Simulation summary

Calculations on Cl trapped at a vacancy of N in Nb2N [P-31m] (the lowest of the inequivalent N sites, Cl next to 6 Nb) with r²SCAN (remark: not checked against measurements; the lowest interstitial has a host atom off its site, which may take a high barrier to reach; in the undisturbed crystal it would dissolve less, bind to vacancies more strongly and perhaps move faster) yield an E_b of interstitial Cl to the vacancy (no ZPE, E_b > 0 for attraction) of 2.29 eV and an interstitial Cl–vacancy binding energy including zero-point energy (positive = attractive) of 2.29 eV.